Simulation summary

Formula, Case, Functional, Remark, Integrated s spin density within the atom's PAW sphere [electrons], Atomic p spin population (PAW sphere) [electrons], d spin density integrated over the atom's PAW sphere [electrons]
melt-quenched amorphous InGaZnO4 (quench rate 3 K/ps), "Zn atom (neighbours O at 1.89, 1.98 and 2.00 Å; nearest metal Ga at 2.78 Å; 2.04 Å from the defect) at an O vacancy (charge +1; the missing O was bonded to 1 Ga and 2 Zn; nearest metals Ga at 1.5 Å, Zn at 2.0 Å, Zn at 2.0 Å, Ga at 2.9 Å and Ga at 3.0 Å)", HSE06 on r2SCAN geometries, a learned potential made the glass; this form is never the stable one in HSE06, 0.020, 0.030, 0.014
amorphous Ga2O3, "Ga atom (neighbours O at 1.91, 1.91, 1.91 and 1.92 Å; nearest metal Ga at 2.90 Å; 1.66 Å from the defect) at an O vacancy (charge +1; the missing O was bonded to 3 Ga; nearest metals Ga at 1.7 Å, Ga at 2.0 Å, Ga at 2.3 Å, Ga at 3.3 Å and Ga at 3.3 Å)", r2SCAN, a learned potential made the glass; this form is never the stable one in HSE06, 0.034, 0.046, 0.017